Simulation summary

| crystal | space group | case | theory | result |
|---|---|---|---|---|
| Cu4Ir3Ta3 | P3m1 | - | DFT (r2SCAN) | computed band gap 0.00 eV |
| AgCo | P4/nmm | keeping the CoPt lattice | DFT (PBEsol) | density of states within about 0.2 eV of the Fermi level 0.711 states/eV per atom; mean Fermi velocity 3.660 10⁵ m/s; spin polarisation near the Fermi level -53.79 %; largest spin moment on one atom 1.575 μB; magnetocrystalline anisotropy per volume (positive for an easy axis) -1.315 MJ/m³; orbital moment of the most magnetic element 0.060 μB |